| crystal | space group | method | ω_ln [meV] | clean-limit London penetration depth [nm] | coherence length ξ of the defect-free superconductor [nm] | λ × mean-squared phonon energy [meV²] |
|---|---|---|---|---|---|---|
| SrIrGe3 | I4mm | PBEsol | 13.7 | 57 | 3965 | 102 |